Calculated properties

ordered MoS1.25Se0.25Te0.5 (Cm), ε_biax = -1.5% in the (100) plane | rev-vdW-DF2 | calculated energy band gap 0.53 eV
MgScInC (magnesium scandium indium carbide) (P-6m2) | SevenNet-l3i5 (machine-learned potential) | compression modulus 53 GPa